Simulation summary

We ran HISS on TiIn3 (space group I4/mmm) and found that its incompressibility is 88 GPa.
When MgCuPd2 (space group P4/mmm) is calculated with HSE06, the incompressibility is 123 GPa.
We ran PBEsol on ordered Ga0.2Sc0.8N (space group I-4) and found that its incompressibility is 153 GPa.
When Ge2Sc2S2Te3 (space group R3m) is calculated with rVV10, the incompressibility is 44 GPa.
When K2LiSb (space group R3m) is calculated with optB88-vdW, the incompressibility is 14 GPa.
We ran PBEsol on YCuTe2O8 (space group P-1) and found that its incompressibility is 80 GPa.
When RhCu3 (space group Pmmm) is calculated with PET-OMat-S (machine-learned potential), the incompressibility is 169 GPa.
When CaMg2Ga2 (space group I4/mmm) is calculated with PBEsol, the incompressibility is 46 GPa.
We ran PET-OMat-S (machine-learned potential) on NaYSSe (space group R3m) and found that its incompressibility is 41 GPa.
When Ir4CuPd5 (space group P2/m) is calculated with PET-MAD-S 1.6 (machine-learned potential), the incompressibility is 210 GPa.
When ordered Sc0.625Al0.375N (space group Pmmm) is calculated with PET-OMAD-S (machine-learned potential), the incompressibility is 215 GPa.
When BaSrAlTaO6 (space group F-43m) is calculated with PBEsol, the incompressibility is 180 GPa.